Simulation summary

cadmium mercury zinc selenide Cd₃Hg₃Zn₂Se₈ in #35
functional: r2SCAN meta-GGA
calculated smallest direct gap: 0.485 eV

barium tin lead oxide Ba₂SnPbO₆ in #225, ε_biax = -1.6% in the (110) plane
functional: DFT (PBEsol)
energy relative to the unstrained cell: 6.833 meV/atom
mean in-plane stress, positive in tension: -4.588 GPa

manganese cobalt sulfide MnCoS in #216
functional: RPBE
density of states within about 0.2 eV of the Fermi level: 0.650 states/eV per atom
mean Fermi velocity: 2.381 10⁵ m/s
spin polarisation near the Fermi level: 99.64 %
largest spin moment on one atom: 3.291 μB

CaBaHfZrO₆ in #6, under uniaxial strain of +3% in the [100] direction, other dimensions fixed
functional: DFT (PBEsol)
mean electron mass: 0.73 m_e

Al₃NP₂ in #156, +3% biaxial strain parallel to (0001), zero out-of-plane strain
functional: r2SCAN meta-GGA
remark: without LO-TO splitting
top optical phonon: 674 cm-1

sodium germanide NaGe₅ in #113, [110] axis strained uniaxially by +1%
functional: DFT-LDA
remark: doubtful
energy relative to the unstrained cell: 0.784 meV/atom

yttrium scandium aluminum nitride Y₂ScAlN₄ in #25
functional: DFT (PBE)
density: 4.366 g/cm³
mean distance to the nearest neighbour: 2.103 Å
lattice constant a: 3.678 Å
lattice constant b: 4.754 Å
lattice constant c: 6.651 Å
mean distance from the Sc site to its 3 nearest neighbours: 2.099 Å

PtReS4 in P2/m, at 4 GPa
functional: r2SCAN+rVV10
calculated band gap: 0.0 eV